{"formula": "tantalum antimonide (TaSb2)", "sg": "I4/mcm, tetragonal", "xc": "MACE-MPA-0 (machine-learned potential)", "E_f [eV atom⁻¹]": -0.06}
{"formula": "rock salt BaTe", "case": "uniaxial [110] strain of +1.5%", "xc": "HSEsol", "calculated band gap [eV]": 2.16}